{"formula": "α-PbO2-type MnF2", "xc": "r2SCAN+U", "electron occupation of the 3d subshell per manganese atom": 5.1, "VBM-referenced center of mass of the occupied Mn 3d partial DOS [eV]": -1.68, "electron occupation of the 2p subshell per fluorine atom": 5.8, "VBM-referenced center of mass of the occupied F 2p partial DOS [eV]": -4.49}